Computed values

Q: What does DFT-r2SCAN give for an Ag-for-Ga substitution (AgGa) in ordered Ga0.75Al0.25P (P-43m) (alloy with an ordered atomic arrangement) (remark: this charge state isn't settled)?
A: The distance from the Ag atom to its nearest neighbour, P (charge 0) is 2.42 Å and the displacement of the Ag atom from the lattice site (charge 0) is 0.10 Å.